Computed values

gaseous Ni(OH)(iPr-amd), name: (N,N'-diisopropylacetamidinato)(hydroxo)nickel | ωB97M-V//ωB97X-D3(BJ) | N 2p share of the orbital emptied by vertical ionization: 78 % | C 2p share of the orbital emptied by vertical ionization: 7 % | Ni 3d share of the orbital emptied by vertical ionization: 6 % | root-mean-square radius of the orbital emptied by vertical ionization: 1.9 Å